DFT results

| formula | system | theory | remark | energy of reactive adsorption from the gas phase, negative for exothermic adsorption [eV] |
|---|---|---|---|---|
| SiH2Cl2 adsorbed on silicon (100)-(2×1) with one NH2 and one H on every dimer, the NH2 groups lined up on the same side of the row | coverage 0.85 per nm², reacted: split into SiNH4Cl (with NH2 from the surface, unbound) and Cl (on Si), 1 Si-Cl bond opened | rev-vdW-DF2//r²SCAN+rVV10 | not checked against measurements; other products may be lower | -0.73 |